Formula, Symmetry, Theory, Result
Cu1 F9 Hg2 Rb3, "C2/m, #12", r2SCAN, mean atomic volume 17 A^3/atom
Ni1 Pd2 Sc3, "P4/mmm, #123", r2SCAN, real part of the relative permittivity at 633 nm -3.4; imaginary dielectric function ε_2(633 nm) 7.3
AgGaAl4, P21/m, r2SCAN, unscreened intraband plasma energy 8.28 eV; lowest principal unscreened plasma frequency 7.71 eV; ħω of the lowest plasmon 14.98 eV; plasmonic FOM (−Re ε/Im ε) at 633 nm 1.5; total solar absorptance of an opaque surface 14 %; luminous transmittance of a 10 nm thick film 10 %
Al1 Cu2 Zn3, "Fddd, #70", r2SCAN, real part of the relative permittivity at 633 nm -22; imaginary dielectric function ε_2(633 nm) 26